r2SCANh run on NbBi3O7 [P-1, triclinic] finished: calculated direct band gap = 3.75 eV, calculated E_gap with SO coupling = 3.22 eV, ρ = 8.47 g cm⁻³, formation energy with respect to competing phases = -1 meV per atom
HSE run on Mo3V2O14 [C2, monoclinic] finished: calculated direct band gap = 3.84 eV
HSE run on As2S3 [P63cm] finished: calculated direct band gap = 2.82 eV; vs lab value: As2S3 (phase not stated): smallest direct gap 2.8 eV (single crystal, absorption)
HSE run on GeSiTe3 [R-3, rhombohedral] finished: calculated direct band gap = 1.89 eV
HSE run on CIPS (CuInP2S6) [Cc] finished: calculated direct band gap = 2.69 eV
HSE run on Al4MgSiP6 [I212121, orthorhombic] finished: calculated direct band gap = 2.18 eV
HSE run on Sc3Gd5O12 [P1, triclinic] finished: calculated direct band gap = 5.97 eV, calculated E_gap with SO coupling = 5.88 eV
HSE run on Na4SrC3N6 [Im-3m, cubic] finished: calculated direct band gap = 4.31 eV
HSE run on copper aluminum disulfide (CuAlS2) [I-42d, tetragonal] finished: calculated direct band gap = 2.89 eV, ρ = 3.29 g cm⁻³, formation energy with respect to competing phases = 60 meV per atom; vs lab value: CuAlS2 (chalcopyrite, I-42d): band gap 3.49 eV (direct), density 3.47 g/cm³
r2SCAN+U run on K2NiF5 [P212121] finished: calculated direct band gap = 1.29 eV
HSE run on SnIn2ZnP4 [I-42m, tetragonal] finished: calculated direct band gap = 1.46 eV, calculated E_gap with SO coupling = 1.43 eV
r²SCAN run on monoclinic bismuth titanate finished: calculated direct band gap = 2.88 eV
HSE run on ordered Cd0.5Zn0.5SiP2 [I-4, tetragonal] finished: calculated direct band gap = 2.12 eV, calculated E_gap with SO coupling = 2.11 eV, ρ = 3.69 g cm⁻³, formation energy with respect to competing phases = 11 meV per atom
HSE run on PrK2SbS4 [P21, monoclinic] (remark: 4f levels left out) finished: calculated direct band gap = 2.42 eV, calculated E_gap with SO coupling = 1.80 eV
r2SCAN+rVV10 run on AlCs3Sb2 [P21/c, monoclinic] finished: calculated direct band gap = 1.44 eV
HSE run on Y2TeS2 [P-3m1] finished: calculated direct band gap = 2.90 eV, calculated E_gap with SO coupling = 2.31 eV